Computed values

| crystal | symmetry | method | softest optical mode frequency at q = 0 (negative if unstable) [1/cm] |
|---|---|---|---|
| tantalum phosphide | Pnma | HSE06 | 102.1 |